Within PBEsol, a (10$\bar{1}$0) surface slab of AlSiO$_{3}$ (roughly 8 angstroms thick, using the ordered phase's crystallographic axes, outermost oxygen atoms replaced by tellurium) is found to have an ionization energy of 3.60 eV.
A Si-for-P substitution (site 2 of 3) in trigonal GaAl$_{5}$P$_{6}$ in P31m (site fraction 1/18) was studied in r²SCAN, where its lattice constant a equals 6.691 Å, its lattice constant c equals 6.397 Å, its mean distance from the doped site to its 4 nearest neighbours equals 2.422 Å and its change in volume per atom equals 0.733 %.
A neutral Te vacancy (site 2 of 2) in HgZnTe2 in C222 (24-atom cell) was studied in N12, where its calculated widest gap near the Fermi level equals 0.614 eV and its calculated gap between filled and empty levels equals 0.614 eV.
orthorhombic Ta$_{3}$WMo$_{8}$ in Immm was studied in EAM (force field) (remark: without LO-TO splitting), where its highest zone-center phonon equals 265 cm⁻¹.
Within WC, a Pd-for-Au substitution (site 3 of 3) in tetragonal La$_{2}$Au$_{4}$CuGa$_{3}$ in P$\bar{4}$m2 (dopant: Pd, 25%) is found to have a density of states within about 0.4 eV of the Fermi level of 0.574 states/eV per atom.
Within PBEsol, rhombohedral Na$_{4}$AgCl$_{5}$ in R$\bar{3}$m is found to have a lowest optical phonon at the zone centre (negative if imaginary) of 47.21 cm⁻¹, a mean electronic relative permittivity of 2.942, a long-wavelength refractive index (mean over directions) of 1.715 and a birefringence (extraordinary less ordinary index) of -0.049.
A Sn-for-Ta substitution in TiAl3-type TaPd$_{3}$ (dopant: Sn, 20%) was studied in PBEsol, where its density of states within about 0.4 eV of the Fermi level equals 0.411 states/eV per atom.
monoclinic Ti$_{2}$ZrMoSe$_{6}$S$_{2}$ in C2 was studied in HSE06 (remark: doubtful: it includes the strain energy of another functional's geometry), where its formation energy equals -1.15 eV per atom.